| Compound | Space group | System | Method | Remark | Calculated band gap [eV] |
|---|---|---|---|---|---|
| Nb2BiS6 | C2/m, monoclinic | -1.5% biaxial strain in the (001) plane | HSE06 | - | 0.00 |
| CdAuSn | F-43m, cubic | - | AM05 | - | 0.00 |
| Ru2Cu7 | Immm, orthorhombic | - | optPBE-vdW | - | 0.00 |
| MgAu2Ga | Fm-3m, cubic | +2.4% biaxial strain in the (001) plane | GW (G0W0 from PBEsol) | - | 0.00 |
| Sc4InAl2N7 | R-3m, rhombohedral | - | LDA | - | 0.61 |
| C3H5N9 | P-1, triclinic | at 1.5 GPa | PBE0 | - | 5.25 |
| In2Ga2B4AsP7 | P1, triclinic | P1 order with 32% unlike pairs | PBEsol0 | doubtful: a label or description may not fit the structure that was computed | 1.67 |
| Ge3S5Se | R3, rhombohedral | - | optB88-vdW | - | 0.45 |
| Cr3Si-type Mo3Sn | - | - | r²SCAN | - | 0.00 |
| W4Se5Te3 | P3m1, trigonal | - | HSE06@PBE | - | 0.63 |
| Ba2PbS3 | P-3m1 | P3m1 order with 17% unlike pairs | CAM-B3LYP | - | 4.46 |
| matlockite-type BaFI | - | - | HSEsol | - | 4.79 |
| Ga2Se2Te | I41md | +1.5% biaxial strain in the (001) plane | r2SCANh | - | 2.70 |
| KClF6 | R-3m, rhombohedral | +1.6% biaxial strain in the (11-20) plane, other dimensions held | vdW-DF3-opt1 | - | 3.41 |
| Nb2Rh2TlSb | I-42d, tetragonal | - | LDA (VWN) | - | 0.33 |
| PtC2O4 | P21/c, monoclinic | - | HSE06 | - | 2.69 |